{"compound": "C6HF5O", "space_group": "#9", "system": "-2% strain applied along the [100] axis", "method": "PBEsol0", "calculated VBM–CBM gap [eV]": 4.98}